DFT results

When CsRh2Pb6 intermetallic in P4/mbm is calculated with DFT (PBE), the formation energy is -0.10 eV/atom.
When Ru2GaGe (ruthenium gallium germanide) in P4/mmm is calculated with r2SCAN meta-GGA, the calculated density is 10.59 g cm⁻³, the energy above the lowest-energy combination of other phases is 8 meV/atom, the E_coh is 5.11 eV/atom and the total DOS at the Fermi energy is 0.46 per eV per atom.
We ran r2SCAN+rVV10 on CdZnO2 (cadmium zinc oxide) in I-42d and found that its atomic volume is 13.7 Å^3/atom.
We ran the study of a defect (r2SCAN, against HSE06's band edges) on a N-for-O substitution in K2NiF4-type Ca2SiO4 in I4/mmm and found that its defect formation energy E_f (EF at midgap, most favorable chemical potentials) is 1.18 eV.
When HfO2: monoclinic HfO2 with 1 Si added, and 1 Hf and 2 O removed, in charge state +2, structure 7647ab is calculated with r2SCAN meta-GGA, the energy referenced to the starting point is -0.77 eV.
We ran DFT (PBEsol) on a layer of AlSb on +0%-strained Ga3InAs2Sb2, starting with the cation plane and found that its absolute barrier strain is 2.72 %.
When YRu intermetallic in Pm-3m is calculated with DFT (PBE), the calculated band gap is 0.00 eV.
When Pb2CdO2I2 in C2/m is calculated with r2SCAN+rVV10, the atomic volume is 25.4 Å^3/atom.